{"compound": "Pd₅InGe", "space_group": "P4/mmm, no. 123", "system": "Au on the Pd site (12-fold site), 1 out of 20", "method": "r2SCAN", "DOS within ~0.4 eV of EF [states/eV per atom]": 0.275}
{"compound": "Au8ZnAl2", "space_group": "P-1", "system": "(001) surface, 19.8 Å film", "method": "HSE06", "calculated bandgap energy [eV]": 0.00}
{"compound": "Hf₆Re₂WPt₃", "space_group": "Cmmm, no. 65", "method": "PET-OMat-S (machine-learned potential)", "B0 [GPa]": 183}
{"compound": "La₂Ir₃Ga", "space_group": "R3̄m, no. 166", "system": "Pt on the Ir site, 1 out of 12", "method": "optB88-vdW", "remark": "doubtful: it includes the strain energy of another functional's geometry", "substitution energy E_sub [eV]": -0.70}
{"compound": "Cr4SnSe8", "space_group": "F-43m", "system": "neutral Sn-on-Cr antisite, 26-atom cell, from the pure elements", "method": "r2SCAN", "energy of formation [eV]": 1.22}
{"compound": "RbAlSe₂", "space_group": "Ama2, no. 40", "method": "PET-MAD-S 1.6 (machine-learned potential)", "enthalpy of formation [eV/atom]": -1.34}
{"compound": "Bi2Ge2O7", "space_group": "C2/m", "system": "(110) surface, 17.0 Å film", "method": "HSE12", "calculated smallest valence-to-conduction band gap at the same k-point [eV]": 3.791}
{"compound": "SrNbIr", "space_group": "P4/nmm, no. 129", "method": "PBEsol", "B0 [GPa]": 66}
{"compound": "MgCN₂ (110)", "space_group": "I4̄2d, no. 122", "system": "thickness t = 9.5 Å", "method": "MS1", "remark": "doubtful: it includes the strain energy of another functional's geometry", "surface energy [J/m2]": 0.41}
{"compound": "KTl2AgH4", "space_group": "Imm2", "method": "WC", "volume [Å3/atom]": 17.9}
{"compound": "Y₂TaNb₃Ge₄", "space_group": "C222, no. 21", "method": "r2SCAN", "average nearest-neighbor distance around Nb (CN = 8) [angstrom]": 2.765}
{"compound": "orthorhombic CsAgCl₂ (001)", "system": "thickness t = 5.5 Å", "method": "LDA", "EA [eV]": 3.03}
{"compound": "MgLaAu₂Zn₂ (112̄0)", "space_group": "P3̄m1, no. 164", "system": "thickness t = 6.7 Å", "method": "PBEsol", "surface energy [J/m2]": 1.15}
{"compound": "SnC₆Si", "space_group": "I4̄, no. 82", "method": "PET-OMat-S (machine-learned potential)", "volume [Å3/atom]": 9.0}
{"compound": "NpSbSe", "space_group": "P4/nmm, no. 129", "system": "I on the Se site, 1 out of 8", "method": "PBEsol+SOC", "DOS within ~0.4 eV of EF [states/eV per atom]": 1.794, "cell spin magnetic moment [μ_B]": 27.77, "maximum local spin moment [μ_B]": 3.437, "maximum absolute local orbital moment [μ_B]": 3.332}
{"compound": "stannite Cu₂HgSiTe₄", "method": "vdW-DF2", "enthalpy of formation [eV/atom]": -0.07}